Simulation summary

With r2SCAN with independent particles and HSE06's gap, at 589 nm, we obtain for Cu2GaBS4 [I-4] (gap: HSE06, wavelength: 589, thickness: 500) a sub-direct-gap refractive index n(589 nm) of 2.77 and an optical birefringence at λ = 589 nm (provided ħω is below the direct bandgap) of 0.010.

With r2SCAN, Reuss's bound at 300 K, we obtain for Sc4Ir2Pd [I4/mmm] a r2SCAN-calculated K_Reuss at 300 K of 101.0 GPa.

Calculations on Nb6MoRu [I4/mmm] with r2SCAN meta-GGA yield an electrical resistivity of a square nanowire 8 nm wide at 300 K (r2SCAN, with any SOC correction) of 14.6 μΩ cm, an electron transport relaxation time τ_tr at 300 K (Drude model, r2SCAN, incl. any SOC correction) of 13.4 fs, a r2SCAN Ziman electron-phonon resistivity at 77 K, SOC-corrected where applicable of 0.97 μΩ cm, a r2SCAN plasma frequency of 6.85 eV, a r2SCAN phonon-limited temperature coefficient of resistivity α at 300 K with any correction for spin-orbit coupling of 0.373 % per K and a maximum-to-minimum directional resistivity ratio from r2SCAN with any spin-orbit coupling correction of 1.47.

Calculations on Ca3Al4O9 [Cmm2] with HSE06 hybrid DFT yield a heat of formation of -3.14 eV atom⁻¹.

Calculations on AgMg2InSe4 [Cm] with DD-r2SCANH with spin-orbit coupling yield a difference between the lowest direct and fundamental band gaps (E_dir − E_g) in DD-r2SCANH of 0.00 eV.

Calculations on NdMgBi2 [P4/nmm] (spin polarization neglected) with r2SCAN+rVV10 yield a mass density of 8.47 g/cm3 and a DOS(E_F) of 0.558 per eV per atom.

With r2SCAN meta-GGA, we obtain for Ni2TiSi [P63/mmc] a K_0 of 200 GPa.

With r2SCAN meta-GGA, we obtain for the (012) facet of Hf8RuTe6 [Pmmn] a surface energy of 0.73 J m⁻².

Calculations on the (102) surface of LaBiTe [Pnma] with r2SCAN+rVV10 (remark: perhaps lowered by a distortion) yield a surface energy of 0.71 J m⁻².

Calculations on lithium nickel vanadate (LiNiVO4) [Imma] with r2SCAN+U yield a magnetic moment per atom of 0.00 μB per atom.

With HSEsol, we obtain for CuHg2AlS4 [I-4] a magnetic moment per atom of 0.00 μB per atom.

Calculations on Li2CdTiO4 [I-42m] with HSE06 hybrid DFT yield a theoretical E_g of 4.54 eV.

Calculations on SrNi2Ge2 [I4/mmm] (spin polarization neglected) with r2SCAN meta-GGA yield a mass density of 6.53 g/cm3, a cohesion energy of 4.28 eV atom⁻¹ and a DOS(E_F) of 0.591 per eV per atom.

Calculations on CuGa3P2Se2 [P-4m2] (temperature: 300, bands: hse06, carriers: electrons, doping: 19) with perturbation theory (r2SCAN) yield an electronic contribution to the dielectric constant as entered in AMSET of 9.4.

Calculations on BaZr5O11 [P21/c] with r2SCANh, of the electrons alone, at long wavelengths yield a birefringence of 0.045 and an optical refractive index of 1.971.

Calculations on double perovskite Ba2ScTaO6 [Fm-3m] with r2SCAN meta-GGA yield a mass density of 7.09 g/cm3, an energy above the convex hull of competing phases of -104 meV atom⁻¹ and a cohesion energy of 6.79 eV atom⁻¹.

With r2SCAN meta-GGA, we obtain for Mg2Sc3CrS8 [R-3m] a largest atomic magnetic moment of 2.80 μB, a volume magnetization μ_0M of 0.00 T and a min(E_non-FM) − E_FM of -5 meV per magnetic atom.

With r2SCAN meta-GGA, we obtain for Ag3Sn [I4/mmm] a magnetic moment per atom of 0.00 μB per atom.

Calculations on chalcopyrite CuGaTe2 [I-42d] with r2SCANh yield a theoretical E_g of 1.33 eV. Measurements on CuGaTe2 (I-42d) find a band gap of 1.23 eV (chalcopyrite).

Calculations on the (11-2) surface of MnIr2 [Cm] with r2SCAN+rVV10 yield a surface energy of 2.87 J m⁻².

Calculations on GeSe2 [Ibam] with r2SCAN+rVV10 yield a magnetic moment per atom of 0.00 μB per atom.

With r2SCAN meta-GGA, we obtain for SrPd2Bi2 [P21/m] an electrical resistivity of a square nanowire 8 nm wide at 300 K (r2SCAN) of 52.8 μΩ cm.

Calculations on Zr6CoBi2 [P-62m] with Eliashberg theory (on r2SCAN's linear response, with PBEsol's spin-orbit correction) yield a product λ⟨ω²⟩ of EPC constant and mean square phonon frequency in r2SCAN, with any SOC correction of 120 meV² and an ω_log (r2SCAN, with any SOC correction) of 12.8 meV.

With HSE06 hybrid DFT, we obtain for Si2Te [Cmcm] a theoretical E_g of 0.17 eV.